DFT results

We ran DFT (LDA) on potassium calcium bismuth arsenide (K2Ca2BiAs) [P4mm] (remark: doubtful) and found that its mh* (harmonic average over directions) is 2.005 m_e.
When CdMgSi2P4 [I-4] is calculated with DFT (PBEsol), the mh* (harmonic average over directions) is 0.346 m_e, the G_VRH is 36.34 GPa, the Hill-averaged Young's modulus is 94.64 GPa, the Γ-point frequency of the computational cell's topmost phonon branch is 477.7 cm^-1, the formation energy referenced to the I-42d phases of MgSiP2 and CdSiP2 is -1.868 meV/atom and the VRH Poisson's ratio is 0.302.
When cesium gallium telluride (CsGaTe2) [C2] is calculated with r2SCAN+D3(BJ)-ATM, the mh* (harmonic average over directions) is 0.917 m_e.
We ran DFT (r2SCAN) on Cu2SiS2Se [Imm2] (remark: doubtful) and found that its mh* (harmonic average over directions) is 1.098 m_e.
When Rb4AgH5 [R-3m] is calculated with DFT (PBEsol), the mh* (harmonic average over directions) is 0.902 m_e.
We ran DFT (PBEsol) on Zn7HgS7Se [P3m1] (remark: doubtful: the gap is so narrow that the bands may be inverted) and found that its mh* (harmonic average over directions) is 0.268 m_e.
When indium gallium aluminum selenide (In2GaAlSe4) [C2] is calculated with DFT (PBEsol), the mh* (harmonic average over directions) is 0.504 m_e, the G_VRH is 7.03 GPa, the Hill-averaged Young's modulus is 19.29 GPa, the VRH Poisson's ratio is 0.372 and the isotropic aggregate VP is 2.635 km s⁻¹.
When HfSi2C3 [Pmm2] is calculated with DFT (r2SCAN), the mh* (harmonic average over directions) is 1.137 m_e.
When magnesium cadmium sulfide (MgCd2S3) [P3m1] (biaxial ε∥ = +3.6%, (0001) plane) is calculated with WC, the mh* (harmonic average over directions) is 0.419 m_e.
When NaKSbH [P3m1] is calculated with DFT (r2SCAN), the mh* (harmonic average over directions) is 0.710 m_e.
We ran hybrid DFT (HSE06) on KNaCa2Cl2Br4 [Amm2] and found that its mh* (harmonic average over directions) is 1.474 m_e, its G_VRH is 7.26 GPa, its Hill-averaged Young's modulus is 19.14 GPa, its Γ-point frequency of the computational cell's topmost phonon branch is 228.2 cm^-1, its formation energy referenced to the Cmcm phases of KCaClBr2 and NaCaClBr2 is 2.247 meV/atom and its VRH Poisson's ratio is 0.319.
We ran DFT (PBEsol) on strontium silver telluride (SrAg2Te2) [P-3m1] and found that its mh* (harmonic average over directions) is 0.183 m_e.
When sodium lithium iodide (Na4LiI5) [R-3m] is calculated with EV93, the mh* (harmonic average over directions) is 1.009 m_e.
We ran DFT (PBEsol) on Zn3MgO2S2 [Pmm2] (remark: doubtful) and found that its mh* (harmonic average over directions) is 0.583 m_e.
When lead magnesium zinc selenide (PbMg3Zn2Se6) [Cm] is calculated with HLE16, the mh* (harmonic average over directions) is 1.720 m_e.
We ran PBEsol+SOC on LiZrPdIn intermetallic [F-43m] and found that its mh* (harmonic average over directions) is 0.702 m_e.
We ran DFT (LDA) on Li6SbO5I [F-43m] and found that its mh* (harmonic average over directions) is 2.146 m_e.
We ran DFT (PBEsol) on magnesium tin sulfide (Mg6SnS8) [Fm-3m] and found that its mh* (harmonic average over directions) is 0.753 m_e, its G_VRH is 45.44 GPa, its Hill-averaged Young's modulus is 110.7 GPa, its second-order elastic constant C11 is 124.9 GPa and its second-order elastic constant C12 is 35.66 GPa.
We ran r2SCAN+rVV10+SOC on AgYGe2S4 [P2/m] and found that its mh* (harmonic average over directions) is 0.255 m_e.
When calcium tellurate (CaTeO4) [P2/c] is calculated with DFT (PBEsol), the mh* (harmonic average over directions) is 2.916 m_e, the G_VRH is 48.36 GPa, the Hill-averaged Young's modulus is 125.3 GPa, the VRH Poisson's ratio is 0.296 and the isotropic aggregate VP is 5.843 km s⁻¹.
When lutetium tantalum niobium oxide (Lu2TaNbO8) [P2] is calculated with DFT (PBEsol), the mh* (harmonic average over directions) is 1.726 m_e, the G_VRH is 70.32 GPa, the Hill-averaged Young's modulus is 183.9 GPa, the Γ-point frequency of the computational cell's topmost phonon branch is 800.6 cm^-1, the formation energy referenced to the P2/c phases of LuTaO4 and LuNbO4 is 0.263 meV/atom and the VRH Poisson's ratio is 0.308.
We ran LDA+U on AlZnBO4 [I-4] and found that its mh* (harmonic average over directions) is 2.676 m_e.
When VIn2AsO8 [Amm2] is calculated with DFT (PBEsol) (remark: doubtful), the mh* (harmonic average over directions) is 2.021 m_e.
We ran DFT (PBEsol) on Li2Cd2PAs [R3m] (remark: doubtful: the gap is so narrow that the bands may be inverted) and found that its mh* (harmonic average over directions) is 0.071 m_e.
When CsRbLi2Se2 [P4mm] is calculated with optB88-vdW, the mh* (harmonic average over directions) is 0.938 m_e.
When Pb5SSe3Te [R3m] is calculated with DFT (LDA) (remark: doubtful), the mh* (harmonic average over directions) is 0.101 m_e.
We ran DFT (PBEsol) on lithium hexafluoroarsenate (LiAsF6) [C2/m] (remark: doubtful) and found that its mh* (harmonic average over directions) is 4.308 m_e.
When Ca2AlBiO6 [I4/m] is calculated with DFT (PBEsol) (remark: doubtful), the mh* (harmonic average over directions) is 1.897 m_e.
When PbIn2CaI3Br3 [P1] is calculated with DFT (LDA) (remark: doubtful: it relaxed to a cell whose proportions differ from the given one's by over 8%), the mh* (harmonic average over directions) is 0.970 m_e.
When ZnSiN2 [R-3m] is calculated with DFT (PBEsol), the mh* (harmonic average over directions) is 0.665 m_e, the G_VRH is 126.6 GPa, the Hill-averaged Young's modulus is 325.4 GPa, the second-order elastic constant C11 is 547.2 GPa and the second-order elastic constant C12 is 133.3 GPa.
When NaInZrF6 [P312] is calculated with DFT (PBEsol), the mh* (harmonic average over directions) is 1.705 m_e, the G_VRH is 7.61 GPa, the Hill-averaged Young's modulus is 20.46 GPa, the second-order elastic constant C11 is 41.63 GPa and the second-order elastic constant C12 is 25.83 GPa.
We ran DFT (PBEsol) on calcium platinum oxide (Ca2PtO4) [Imma] and found that its mh* (harmonic average over directions) is 1.604 m_e, its G_VRH is 27.07 GPa, its Hill-averaged Young's modulus is 75.34 GPa, its VRH Poisson's ratio is 0.392 and its isotropic aggregate VP is 5.119 km s⁻¹.